First-principles data

Within r2SCAN, Li$_4$PdSn (Cmcm) is found to have a net magnetic moment μ of 0.00 μB per atom.
Cs8Hg7CrH8F48 (Cm) was studied in r2SCAN (remark: the magnetic order is undecided), where its net magnetic moment μ equals 0.03 μB per atom.
Within r2SCAN+rVV10, Tl$_2$Cu$_2$GeSe$_4$ (Fmm2) is found to have a net magnetic moment μ of 0.00 μB per atom.
Ba3LaIr2O9 (P63/mmc) was studied in PBEsol, where its net magnetic moment μ equals 0.00 μB per atom.
Within HSE06, Ag$_{16}$In$_7$B$_8$AsS$_{32}$ (I$\bar{4}$) is found to have a net magnetic moment μ of 0.00 μB per atom.
Sr$_2$IrO$_5$ (Pnma) was studied in r2SCAN, where its net magnetic moment μ equals 0.00 μB per atom.
V$_3$Cu$_2$ (I4/mmm) was studied in r2SCAN, where its net magnetic moment μ equals 0.00 μB per atom.
Sc$_4$SiS$_3$ (I4/mmm) was studied in revTPSS, where its net magnetic moment μ equals 0.00 μB per atom.
BaMg$_2$(AsO$_4$)$_2$ (R$\bar{3}$) was studied in r2SCAN, where its net magnetic moment μ equals 0.00 μB per atom.
Within r2SCAN+U, BiMnVO$_5$ (P$\bar{1}$) is found to have a net magnetic moment μ of 0.00 μB per atom.
AgGe$_{15}$Te$_8$Se$_8$ (P1) was studied in r2SCAN, where its net magnetic moment μ equals 0.00 μB per atom.
Pd$_{12}$GaBi$_3$ (P4/mmm) was studied in r2SCAN, where its net magnetic moment μ equals 0.00 μB per atom.
NaCuO (I4/mmm) was studied in r2SCAN+U, where its net magnetic moment μ equals 0.00 μB per atom.
Within r2SCAN+rVV10, TaIn$_{31}$Sn$_{16}$S$_{16}$ (P1) is found to have a net magnetic moment μ of 0.00 μB per atom.
Cu$_2$MgSiTeSe$_3$ (Pmn2$_1$) was studied in r2SCAN+rVV10, where its net magnetic moment μ equals 0.00 μB per atom.
Within r2SCAN+rVV10, Mg$_4$AgIn$_7$ (C2/m) is found to have a net magnetic moment μ of 0.00 μB per atom.
CuScSe$_2$ (P3m1) was studied in r2SCAN, where its net magnetic moment μ equals 0.00 μB per atom.
Ba$_{16}$TiSn$_7$S$_{32}$ (P1) was studied in r2SCAN+rVV10, where its net magnetic moment μ equals 0.00 μB per atom.
Co$_8$MnRh$_{15}$S$_{32}$ (R$\bar{3}$m) was studied in r2SCAN (remark: the magnetic order is undecided), where its net magnetic moment μ equals 0.07 μB per atom.
rutile osmium dioxide was studied in r2SCAN, where its net magnetic moment μ equals 0.00 μB per atom.
cubic Zn$_2$Ti$_3$O$_8$ was studied in HSE06, where its net magnetic moment μ equals 0.00 μB per atom.
Within r2SCAN+U+rVV10, ZnAu$_2$O$_4$ (I4$_1$/amd) is found to have a net magnetic moment μ of 0.00 μB per atom.
Sn$_2$P$_2$S$_6$ (tin hypothiodiphosphate) (R$\bar{3}$) was studied in vdW-DF-cx, where its net magnetic moment μ equals 0.00 μB per atom.
BaCaHg2 (Fm-3m) was studied in r2SCAN, where its net magnetic moment μ equals 0.00 μB per atom.
As$_2$Te$_3$ (arsenic(III) telluride) (C2/m) was studied in HSE06+D3, where its net magnetic moment μ equals 0.00 μB per atom.
VFe6Ge (P4/mmm) was studied in r2SCAN, where its net magnetic moment μ equals 1.58 μB per atom.
MgSi(BO$_3$)$_2$ (R$\bar{3}$) was studied in r2SCAN, where its net magnetic moment μ equals 0.00 μB per atom.
Within r2SCAN, GeO (germanium(II) oxide) (P2$_1$2$_1$2$_1$) is found to have a net magnetic moment μ of 0.00 μB per atom.
Within r2SCAN, Ti$_5$In$_2$C$_3$ (R$\bar{3}$m) is found to have a net magnetic moment μ of 0.00 μB per atom.
ordered Zr$_{0.25}$Ti$_{0.75}$ (P6$_3$/mmc) was studied in r2SCAN, where its net magnetic moment μ equals 0.00 μB per atom.
YAgBi$_2$ (P4/nmm) was studied in vdW-DF-cx, where its net magnetic moment μ equals 0.00 μB per atom.
Within r2SCAN, hollandite RbV$_4$O$_8$ is found to have a net magnetic moment μ of 0.38 μB per atom.